Calculated properties

Crystal  Case  Functional  Remark  Result
a-C:H (36 at.% H, C$_{96}$H$_{54}$)  one Kr atom, at one cell's bottleneck, in a ring of 17 C atoms, centred 1.51 Å from the nearest atom of the undisturbed glass, closest contact Kr to H 2.21 Å, at the transition state  r2SCAN+rVV10  the glass is a bond-switching model  harmonic wavenumber of the guest with the glass held still (highest mode) 210 cm-1; harmonic wavenumber of the guest with the glass held still (2nd highest mode) 170 cm-1
adsorbed cyclo[CH$_2$CH$_2$CHCHCH] on the Al-terminated Al$_3$Ta(110) surface  -  optB88-vdW//rev-vdW-DF2  the same calculation in rev-vdW-DF2 missed its lab check  formation energy (against CH4(g) and H2(g)) 4.28 eV
an isolated pair of neutral Se and Sn atoms  lowest electronic state found, positive if the Sn end is positive  scalar-relativistic r2SCAN  -  dipole moment (1.3 Å apart) -0.66 D; dipole moment (1.4 Å apart) -0.57 D; dipole moment (1.5 Å apart) -0.40 D; dipole moment (1.6 Å apart) -0.16 D; dipole moment (1.8 Å apart) 0.53 D; dipole moment (2 Å apart) 1.38 D
pristine β-Si$_3$N$_4$(0001)  Si atom (in SiH3; bonded to 3 H, and to N of the surface) of reacted SiH4 (split into SiH3 (on N and Si) and H (on Si)), coverage 0.67 per nm²  r2SCAN ΔSCF on r2SCAN+rVV10 geometries  not checked against measurements; the surface is metastable, as it has a lower form; other products may be lower  core-level Si 2p3/2 binding-energy shift (relative to Si bonded to 4 H in gaseous SiH4) 0.39 eV; initial-state part of the Si 2p3/2 shift (relative to Si bonded to 4 H in gaseous SiH4) 2.36 eV; final-state (screening) part of the Si 2p3/2 shift (relative to Si bonded to 4 H in gaseous SiH4) -1.97 eV
gaseous GeH3(NiPr2)⁺  doublet, cation of: (diisopropylamino)germane  ωB97X-D3(BJ)  -  Ge-H distance (center to ligand) 1.522 Å; Ge-N distance 1.945 Å; smallest H-Ge-H angle 114 degrees; largest H-Ge-H angle 115 degrees; smallest H-Ge-N angle 103 degrees; largest H-Ge-N angle 105 degrees
amorphous In-Ga oxide (In:Ga = 1:5)  Ga atom (neighbours O at 1.87, 1.87, 1.88 and 1.96 Å; nearest metal Ga at 2.92 Å; 3.53 Å from the defect) at an O vacancy holding one H (charge 0; as H on metal; the missing O was bonded to 3 Ga; nearest metals Ga at 1.7 Å, Ga at 1.8 Å, Ga at 2.2 Å, Ga at 3.4 Å and Ga at 3.5 Å)  LAK on r2SCAN geometries  not checked against measurements; a learned potential made the glass; it may ionize in a larger cell; the isotropic part lacks core polarization; this form is never the stable one in HSE06  isotropic ⁶⁹Ga hyperfine coupling 671 MHz; principal ⁶⁹Ga hyperfine value (smallest in size) 643 MHz; principal ⁶⁹Ga hyperfine value (middle in size) 646 MHz; principal ⁶⁹Ga hyperfine value (largest in size) 725 MHz
free-standing (110) film of 11 cation layers cut from zinc blende (F-43m) GaN  indexed on a 4.5 × 4.5 × 4.5 Å cell, bare  one-shot HSE06 on r2SCAN+rVV10 orbitals and geometries  this method missed its lab check; the k-mesh can miss a band edge  ionisation energy (from the bulk band edge, mean of both faces) 6.69 eV
F_O in a-InGaZnO$_4$ (cooling rate 270 K/ps)  at an O site originally bonded to Ga at 1.82 Å, In at 2.13 Å, In at 2.18 Å, Fermi level at the conduction band minimum, against ½F2 and ½O2  HSE06  a learned potential made the glass; not checked against measurements; one site in one model  formation energy (charge +1) -1.20 eV; formation energy (charge -1) -0.14 eV